Simulation summary

compound	space group	method	remark	magnetic moment [μB/atom]
Ti3Nb2Mn5	C2/m, No. 12	r2SCAN meta-GGA	the magnetic order is undecided	0.37
LaScC2	C2/m, No. 12	r2SCAN meta-GGA	-	0.00
CdZn2TeSe2	Cmc21, No. 36	r²SCAN+rVV10	-	0.00
ScTi2VRu8Ge3As	P4/mmm	r2SCAN meta-GGA	-	0.00
Cu3SiO5	C2, No. 5	r2SCAN meta-GGA	-	0.00
Fe2Sn13	P-1	r2SCAN meta-GGA	-	0.00
Hf3TiN5	Cmc21, No. 36	r2SCAN meta-GGA	-	0.00
BaNi3Se4	P21/c	r2SCAN meta-GGA	the magnetic order is undecided	0.06
Fe2Si4O11	P-1	r²SCAN+U+rVV10	-	0.00
BaSr5As3	P-1, No. 2	r2SCAN meta-GGA	the magnetic order is undecided	0.00
Nb2WMn	Fm-3m, No. 225	revTPSS	the magnetic order is undecided	0.03
BaZrWN4	Pnma, No. 62	r2SCAN meta-GGA	-	0.00
Mn6RuSn	P4/m, No. 83	r2SCAN meta-GGA	-	0.00
niobium digermanide	Fddd, No. 70	r2SCAN meta-GGA	-	0.00
Co2Rh3Be2Al2	I4/mmm, No. 139	r2SCAN meta-GGA	-	0.00
NiCoSe4	P21/c, No. 14	DFT (PBEsol)	-	0.00